Computed values

CCHCHCHC(C)CHC/Ru(0001) adsorption system by r2SCAN+rVV10//rev-vdW-DF2 (remark: the same calculation in rev-vdW-DF2 missed its lab check) → E<sub>f</sub> (vs. CH<sub>4</sub>(g), H<sub>2</sub>(g)) 8.31 eV
atomic Si on Si-precovered Rh(111) (10.2 Si/nm²), supercell area of 1.57 nm² by r2SCAN+rVV10//rev-vdW-DF2 (remark: the same calculation in rev-vdW-DF2 missed its lab check on clean surfaces; the surface itself rearranges; an adsorbed state may be short-lived; the slab's lower magnetic state isn't used) → E<sub>f</sub> (vs. SiH<sub>4</sub>(g), H<sub>2</sub>(g)) -0.74 eV
single H2O inserted as an intact molecule or an OH pair into a low-density (5.53 g/cm³) a-InGaZnO<sub>4</sub> model, at a site beside a void where it rests at charge 0 as two hydroxyls, with O bonded to Ga at 1.97 Å, Zn at 2.01 Å, and O bonded to Ga at 1.90 Å, Ga at 1.91 Å, Fermi level at the conduction band minimum, against water vapour by r2SCAN meta-GGA (remark: a learned potential made the glass; not checked against measurements, and a related check on crystals missed; without dispersion; one site in one model; includes a lasting rearrangement of the glass) → energy required to form the defect in charge state 0 -1.25 eV
O vacancy occupied by two H in amorphous In-Zn oxide with In:Zn = 5:1, site-averaged, E<sub>F</sub> at the CBM, relative to ½O<sub>2</sub> and ½H<sub>2</sub> by DD-PBE0 (remark: a learned potential made the glass; not checked against measurements) → energy required to form the defect in charge state +2 1.72 eV, energy required to form the defect in charge state 0 3.59 eV
interstitial O in amorphous In-Ga-Zn oxide (In:Ga:Zn = 4:1:1), at a site where it rests at charge 0 as a peroxide ion, with O bonded to Zn at 2.01 Å, In at 2.21 Å, In at 2.65 Å, and O bonded to In at 2.20 Å, In at 2.26 Å, Fermi level at the conduction band minimum, against ½O2 by DD-PBE0 (remark: a learned potential made the glass; not checked against measurements, and a related check on crystals missed; one site in one model) → energy required to form the defect in charge state -2 -1.04 eV
atomic P adsorbed on Si-terminated C54-TiSi2(111) by rev-vdW-DF2 (remark: this method missed its lab check) → E<sub>f</sub> (vs. PH<sub>3</sub>(g), H<sub>2</sub>(g)) -0.83 eV
CH<sub>3</sub>CH(CH<sub>3</sub>)NC(CH<sub>2</sub>)NCH(CH<sub>3</sub>)CH<sub>3</sub>* on Ni/Si-terminated NiSi(111) by RPBE//rev-vdW-DF2 (remark: the same calculation in rev-vdW-DF2 missed its lab check) → formation energy E<sub>f</sub> with respect to gaseous CH<sub>4</sub>, NH<sub>3</sub> and H<sub>2</sub> 8.80 eV
PH/Ir(111) adsorption system by optB88-vdW//rev-vdW-DF2 (remark: the same calculation in rev-vdW-DF2 missed its lab check) → E<sub>f</sub> (vs. PH<sub>3</sub>(g), H<sub>2</sub>(g)) -2.16 eV
CH<sub>2</sub>C(N)CO/Cu(111) adsorption system by RPBE//rev-vdW-DF2 (remark: the same calculation in rev-vdW-DF2 missed its lab check) → E<sub>form</sub> using CH<sub>4</sub>, NH<sub>3</sub>, H<sub>2</sub>O and H<sub>2</sub> gases as references 7.46 eV
interstitial chlorine in amorphous indium gallium zinc oxide (In:Ga:Zn = 5:1:6), at a site where it rests at charge -1 as a chloride ion, with Cl bonded to Zn at 2.32 Å, Zn at 2.38 Å, In at 2.97 Å, Fermi level at the conduction band minimum, against ½Cl2 by DD-PBE0 (remark: a learned potential made the glass; not checked against measurements; one site in one model) → energy required to form the defect in charge state -1 -0.84 eV
amorphous indium zinc oxide (2:1 In:Zn) with one O replaced by N, oxygen position formerly bound to four indium atoms at 2.13, 2.17, 2.18 and 2.24 Å, Fermi level at the bottom of the conduction band, relative to half a molecule each of N<sub>2</sub> and O<sub>2</sub> by r2SCAN meta-GGA (remark: a learned potential made the glass; not checked against measurements, and a related check on crystals missed; a single hole may be bound too weakly; one site in one model) → energy required to form the defect in charge state 0 4.81 eV
H_i near the Si<sub>3</sub>N<sub>4</sub>/GaN interface, both polar faces of GaN, 0.2 Å into the amorphous Si3N4 from interface 2, the N face, (000-1), of GaN against Si3N4, bonded to 1 N at charge +1, bonded to 1 N at charge -1, Fermi level at the VBM of GaN, against H2 molecules by HSE06 hybrid DFT (remark: one site in one model; the H stays a proton, with its electrons on the stack's own atoms; its depth differs with its charge; not checked against measurements) → formation energy of the -1 charge state 2.42 eV